{"formula": "lithium cobalt oxide (Li3Co5O8)", "sg": "C2/m", "xc": "r²SCAN+U", "density [g/cm³]": 5.51, "energy above competing phases [meV/atom]": 96}
{"formula": "SiHS", "sg": "R-3", "xc": "r2SCAN", "density [g/cm³]": 1.68, "energy above competing phases [meV/atom]": 53, "cohesive energy [eV/atom]": 3.66}
{"formula": "zirconium iron telluride (Zr6FeTe2)", "sg": "P-62m", "xc": "r2SCAN", "shear modulus [GPa]": 60, "Young's modulus [GPa]": 154}
{"formula": "BaPd2Pb2", "sg": "P4/nmm", "xc": "r2SCAN", "density [g/cm³]": 9.68, "cohesive energy [eV/atom]": 3.77, "states at Fermi level [per eV per atom]": 0.61}
{"formula": "barium iron chromium oxide (Ba2Fe4Cr2O11)", "sg": "R3", "xc": "r²SCAN+U", "volume [Å³ per atom]": 14.1}
{"formula": "CsTiBO4", "sg": "P63mc", "xc": "HSE06", "calculated band gap [eV]": 5.62}
{"formula": "tungsten cobalt phosphide (WCoP2)", "sg": "P63/mmc", "xc": "PBE", "volume [Å³ per atom]": 13.3}
{"formula": "SbOCl5", "sg": "R3", "xc": "DD-r²SCANH with spin-orbit coupling", "calculated band gap [eV]": 4.56}
{"formula": "calcium osmium boride (Ca2Os3B5)", "sg": "C2", "xc": "r2SCAN", "formation energy [eV per atom]": -0.44}
{"formula": "Li10CuO4(O2)2", "sg": "P1", "xc": "r2SCAN", "largest atomic moment [μB]": 0.57, "magnetisation [T]": 0.00, "lead of parallel spins over the best other order [meV per magnetic atom]": -50.3}
{"formula": "silver molybdenum fluoride (AgMoF6)", "sg": "P42/mcm", "xc": "r²SCAN+U", "volume [Å³ per atom]": 14.3}
{"formula": "Mg2MnMoO6", "sg": "R3", "xc": "r²SCAN+U+rVV10", "calculated band gap [eV]": 1.43}
{"formula": "strontium magnesium manganese germanide (SrMgMn2Ge2)", "sg": "P4/nmm", "xc": "r2SCAN", "spin polarisation of a current along its best direction [%]": 26, "largest altermagnetic splitting [eV]": 0.48, "mean altermagnetic splitting [eV]": 0.090, "lead of the best altermagnetic order over the best other [meV per magnetic atom]": 0.4}
{"formula": "intermetallic Ta2Fe", "sg": "Fddd", "xc": "PBE", "volume [Å³ per atom]": 15.8}
{"formula": "rubidium calcium niobium oxide (RbCa2Nb3O10)", "sg": "P4/mmm", "xc": "HSE06", "formation energy [eV per atom]": -2.85}
{"formula": "calcium iron oxide (Ca3Fe2O6)", "sg": "I4/mmm", "xc": "r2SCAN", "volume [Å³ per atom]": 12.3}